First-principles data

CaRuRhP2 (P4/nmm) was studied in DFT (r2SCAN), where its atomic volume equals 15.9 Å^3/atom.
K2TiS3 (Cmcm) was studied in hybrid DFT (HSE06), where its atomic volume equals 26.8 Å^3/atom.